{"formula": "shandite (Ni3Pb2S2)", "case": "In-for-Pb substitution (8-fold site), 1 of 8 replaced", "xc": "r2SCAN meta-GGA", "lattice constant a [Å]": 5.598, "lattice constant c [Å]": 13.61, "mean distance from the doped site to its 8 nearest neighbours [Å]": 2.800, "change in volume per atom [%]": -0.932}